Computed values

| compound | space group | functional | remark | total magnetic moment per atom [μB/atom] |
|---|---|---|---|---|
| CoSn-type PtTl | - | r²SCAN+rVV10 | - | 0.0 |
| Pb₂TmSbO₆ | C2/c | DFT-r2SCAN | 4f moments left out | 0.0 |
| Y₃P₂Te | P3̄m1 | DFT-r2SCAN | - | 0.0 |
| wurtzite-stannite Ag₂HgSnS₄ | - | HSE06+D3 | - | 0.0 |
| KDyZnSe₃ | Cmcm | r²SCAN+rVV10 | 4f moments left out | 0.0 |
| Bi₃SbS₆ | Pmc2₁ | r²SCAN+rVV10 | - | 0.0 |
| La3BiO7 | Cmcm | r²SCAN+rVV10 | - | 0.0 |
| ZnP | Pbca | r²SCAN+rVV10 | - | 0.0 |
| Li₂BaSb₂ | I4/mmm | r²SCAN+rVV10 | - | 0.0 |
| Sr₂Ir | Fm3̄m | DFT-r2SCAN | - | 0.0 |
| Ba₃Bi₂RuO₉ | P1̄ | r²SCAN+rVV10 | - | 0.0 |
| Bi2ZrO5 | Pnma | DFT-r2SCAN | - | 0.0 |
| Ti₃AlB₄ | P6̄m2 | r²SCAN+rVV10 | - | 0.0 |
| BaRh | P-3m1 | DFT-r2SCAN | - | 0.3 |
| CdZn₂Te₃ | Cc | HSE06+D3 | - | 0.0 |
| Sc₈N₅ | R3̄m | r²SCAN+rVV10 | - | 0.0 |
| Zn₃In₂Se₆ | R3 | DFT-HSE06 | - | 0.0 |
| MgCu₂₄Al₇ | Imm2 | DFT-r2SCAN | - | 0.0 |
| LuBi₁₇In₆O₃₆ | P1 | r²SCANh | - | 0.0 |
| NbGeAs | P4/nmm | DFT-PBEsol | - | 0.0 |
| Bi₃Te | Pmm2 | r²SCAN+rVV10 | - | 0.0 |
| SrCu | P6₃/mmc | r²SCAN+rVV10 | - | 0.0 |
| Cd₂P₂Se₆ | R3̄ | r²SCAN+rVV10 | - | 0.0 |
| Zn₂AuAlS₄ | I4̄2m | r²SCAN+rVV10 | - | 0.0 |
| LiDy₄Se₅ | I4/m | DFT-r2SCAN | 4f moments left out | 0.0 |
| Y2Sc3Rh2 | C2/m | DFT-PBEsol | - | 0.0 |
| K3Tl(SeO3)2 | P-3 | DFT-HSE06 | - | 0.0 |
| ilmenite-type MnGeO3 | R-3 | DFT-HSE06 | - | 0.0 |
| Ag₈Hg₁₆In₇MoSe₃₂ | P1 | r²SCAN+rVV10 | - | 0.0 |
| PdSiSe₃ | C2/m | DFT-r2SCAN | - | 0.0 |
| CaPt2Al2 | I4/mmm | DFT-r2SCAN | - | 0.0 |
| MgSiAsP | I2₁2₁2₁ | DFT-r2SCAN | - | 0.0 |